amorphous InGaZnO4, O atom (bonded to 1 In, 2 Ga and 1 Zn; 3.50 Å from the defect) at interstitial H (charge +1; as a hydroxyl; nearest metals In at 2.5 Å, In at 2.7 Å, Ga at 2.7 Å, Ga at 2.9 Å and In at 3.1 Å) | LAK on r²SCAN geometries (remark: such values missed their lab check; a learned potential made the glass) | quadrupole coupling C_Q of ¹⁷O: 2.23 MHz